Q: What does hybrid DFT (HSE06) give for antimony hopping between interstitial positions in cubic BN (space group F-43m) (path: the lowest for long-range travel, charge -1) (remark: a rival form or path lies close; not checked against measurements)?
A: The lowest principal value of the migration dipole tensor, P_saddle − ⟨P_ground⟩ with the ground state averaged over its orientations (positive when it dilates the lattice) is -11.7 eV, the intermediate principal component of the activation elastic dipole, saddle point minus orientation-averaged ground state (positive if it expands the crystal) is 17.7 eV and the ΔP_max, largest principal elastic dipole of the transition state after subtracting the orientation-averaged ground-state dipole (positive for dilatation of the crystal) is 35.8 eV.

Q: What does r2SCAN on HSE06 geometries give for C on O's site next to N on O's site in HfZrO4 (space group Pc) (polar orthorhombic phase, Hf and Zr in alternate (001) planes, charge 0, spin 1/2, on the O site with 2 Hf and 2 Zr at a mean 2.19 Å and the O site with 2 Hf and 2 Zr at a mean 2.19 Å, about C1 symmetry, nucleus: Hf with 6 O at 2.02 to 2.22 Å and 1 N at 2.41 Å, 3.63 Å from the atom with the most spin) (remark: the isotropic part lacks core polarization)?
A: The Hf-177 isotropic HFCC is 34.2 MHz and the ¹⁷⁷Hf anisotropic hyperfine parameter b (A∥ = a + 2b) is 1.84 MHz.

Q: What does DFT (r2SCAN) give for heavily Sn-doped diamond (Fd-3m, doping concentration 5.5 × 10²¹ cm⁻³, 3.12% of C lattice sites) (regular array of uncharged dopant atoms, r2SCAN-optimized cell of the undoped host, site point group -43m) (remark: not checked against measurements)?
A: The average bond length around Sn is 1.874 Å, the Sn off-centering distance is 0.00 Å and the avg. NN bond length of the replaced host atom (undoped) is 1.541 Å.

Q: What does DFT-PBEsol give for the band of the Si-O stretch of OH bonded to Si (mixed with the motion of the slab's own bonds; one mode per cell) at the reacting site after the step O-MoCl3(OH)* + H2O → O-MoCl2(OH)2* + HCl (earlier: MoCl5 binds at O-H and loses Cl as HCl, then H2O replaces the grafted group's Cl with OH, releasing HCl) on α-cristobalite SiO2(101) with 4.9 single silanols per nm² (1.6 nm² cell) (remark: not checked against measurements; the product may have lower forms)?
A: The per-cell infrared absorption intensity for light polarized normal to the surface is 28 km/mol.

Q: What does r2SCAN+rVV10 give for one triplet O2 molecule in amorphous Ta2O5 (remark: not checked against measurements; a learned potential made the glass; the search can miss sites where the gas takes an electron or reacts)?
A: The solution energy at the most stable site (relative to the free gas, negative if bound, median of 5 cells) is -0.07 eV and the incorporation energy with zero-point correction at the most stable site (from the free gas, negative if exothermic, median over 5 cells) is -0.02 eV.

Q: What does HSE06 ΔSCF on r2SCAN+rVV10 geometries give for a C atom (in C6H8N, which has no bond to the surface; bonded to 2 C and N) of reacted aniline (turned into C6H8N (with H from the slab, with no bond to the surface)) on GaN(0001) with 75% OH and 25% H2O on the top-layer Ga sites (coverage 0.95 × 10¹⁴ cm⁻²) (remark: its lab check passed, but had no case like this; the slab has an unscreened polarization field; the surface is metastable, as it has a lower form; the slab's own field lowers the top's lines by roughly 0.2 eV against the substrate's; other products may be lower)?
A: The BE(C 1s) relative to E_vac of the surface prior to adsorption (single-line experimental calibration) is 291.39 eV.

Q: What does PBEsol on r2SCAN geometries give for interstitial Si in amorphous Ru50Ti50 (largest-void insertion with ionic relaxation, mean of the per-site values) (remark: not checked against measurements; a learned potential made the glass; the glass settled further at some sites)?
A: The formation energy in the Si-rich limit (bulk Si reference) is -1.31 eV.

Task: estimate the RPBE//r2SCAN+rVV10 result for the reaction H* + H* → H2(g) (recombinative desorption) at two bonded surface atoms (C-H and C-H) on H-covered diamond(110) (1.07 nm² cell) (remark: r2SCAN+rVV10 missed its lab check on barriers; a spin crossing wasn't calculated; its electronic state is in doubt; the saddle may be that of another motion).
Answer: E_act 4.07 eV and reverse barrier from the adsorbed products 1.03 eV

Q: What does HSE06 on r2SCAN geometries give for an O atom (bonded to 3 In; 1.54 Å from the defect) at an O vacancy (charge +2; the missing O was bonded to 3 In; nearest metals In at 1.8 Å, In at 2.1 Å, In at 2.5 Å, In at 3.3 Å and Ga at 3.3 Å) in amorphous In-Ga oxide (In:Ga = 2:1) (remark: such values missed their lab check; a learned potential made the glass; includes a lasting rearrangement of the glass)?
A: The C_Q (e²qQ/h) of ¹⁷O is 5.39 MHz.

Task: estimate the PBEsol ΔSCF on r2SCAN+rVV10 geometries result for a surface O atom (bonded to H and Hf, and to Si of the adsorbate; 0.2 Å above the adsorbate-free surface's top heavy atom) beside intact adsorbed SiF2 on hydroxylated (-111) surface of monoclinic HfO2 with 2.3 terminal and 2.3 bridging OH groups per nm² (coverage 0.76 × 10¹⁴ cm⁻²) (remark: its lab check passed, but had no case like this).
Answer: BE(O 1s) relative to E_vac of the surface prior to adsorption (single-line experimental calibration) 538.17 eV and XPS chemical shift of O 1s from the substrate component 2.82 eV

Task: estimate the DFT (r2SCAN) result for an interfacial N dangling bond backed by two Si and one Ga, with F added, in Si3N4 on the polar faces of GaN (interface 1 between GaN (Ga face, (0001)) and amorphous Si3N4, 1.3 Å into the Si3N4) (remark: one site in one model; the site was built around H, so may be tight; a lower structure may be missing; the passivant doesn't stay bonded at the defect; the defect moves or rebonds away from this site; not checked against measurements).
Answer: energy gained by binding F, relative to interstitial F 4.7 Å into a-Si3N4, for EF at the GaN valence-band edge -0.24 eV, F passivation (binding) energy vs. interstitial F at 4.7 Å depth in amorphous Si3N4, EF − EV = Eg/2 in GaN, positive if bound -0.28 eV and fluorine binding energy relative to the interstitial 4.7 Å inside amorphous Si3N4, with the Fermi level at the GaN conduction band minimum (positive if bound) -0.28 eV

Q: What does DFT (r2SCAN) give for the antipolar Pbca phase of ZrO2 with La substituted on 6.25% of the cation sites and 1.56% of the O sites vacant for charge compensation (-1% biaxial strain relative to the polar phase's (111) plane, lowest-energy orientation for this phase, one Zr30La2O63 SQS cell) (remark: not checked against measurements)?
A: The relative energy with respect to the ferroelectric Pca2_1 film is -2.0 meV per formula unit.